At the DFT (r2SCAN) level, a Ga<sub>2</sub>NbV<sub>2</sub>(001) slab (C2/m, No. 12) (14.5 Å film) (remark: doubtful: the cells may be in different spin or electronic states, so their differences needn't come from the stated change) shows a surface formation energy of 2.62 J/m².

According to WC, the (001) surface of ScNiP (Pnma) (3.5 Å film) (remark: doubtful: it includes the strain energy of another functional's geometry) has a surface formation energy of 2.11 J/m².

According to DFT (r2SCAN), an In<sub>6</sub>Sn(10-10) slab (R-3, No. 148) (8.1 Å film) (remark: doubtful: it includes the strain energy of another functional's geometry) has a surface formation energy of 0.25 J/m².

At the DFT (r2SCAN) level, an AsB<sub>3</sub>PSb(010) slab (Cm, No. 8) (5.1 Å film) shows a surface formation energy of 1.51 J/m².

At the r²SCAN+rVV10 level, the (110) surface of Ti4RhAg (P4/mmm) (8.5 Å film) shows a surface formation energy of 2.36 J/m².

According to SevenNet-0 (machine-learned potential), the (100) surface of ZrRhAg2 (I4/mmm) (3.8 Å film) has a surface formation energy of 1.35 J/m².

At the r²SCAN+SOC level, the (100) surface of Li2BaSiTe4 (I-42m) (11.2 Å film) (remark: doubtful: it includes the strain energy of another functional's geometry) shows a surface formation energy of 0.32 J/m².

At the SevenNet-l3i5 (machine-learned potential) level, an Ag<sub>3</sub>Sn<sub>4</sub>(001) slab (C2/m, No. 12) (5.5 Å film) shows a surface formation energy of 0.41 J/m².

According to DFT (PBEsol), an AgAl<sub>5</sub>TiW<sub>2</sub>(010) slab (Fmm2, No. 42) (20.2 Å film) has a surface formation energy of 1.83 J/m².

At the DFT (r2SCAN) level, the (010) surface of Ni3Cu2Ga (Cmmm) (10.9 Å film) shows a surface formation energy of 2.22 J/m².

According to PET-MAD-S 1.6 (machine-learned potential), a Heusler GaNi<sub>2</sub>Zr(110) slab (10.7 Å film) has a surface formation energy of 1.71 J/m².

At the GAM level, an Ag<sub>2</sub>LaPd<sub>5</sub>(100) slab (I4/mmm, No. 139) (10.4 Å film) (remark: doubtful: it includes the strain energy of another functional's geometry) shows a surface formation energy of 1.00 J/m².